Compound	Space group	System	Method	Adsorption energy of NH3 by HSE06 [eV]
alpha-Ga₄GeO₈	-	(201̄) facet, slab: large	the study of adsorption in HSE06 (starting from r²SCAN's structures)	-1.40
β-gallium oxide	C2/m, monoclinic	(100) facet, slab: large	the study of adsorption in HSE06 (starting from r²SCAN's structures)	-0.67
Hf1 O8 Sn1 Zr2	P2, monoclinic	(111̄) facet	the study of adsorption in HSE06 (starting from r²SCAN's structures)	-1.82
Be3 Te4 Zn1	I4̄2m, tetragonal	(102) facet, slab: large	the study of adsorption in HSE06 (starting from r²SCAN+rVV10's structures)	-1.51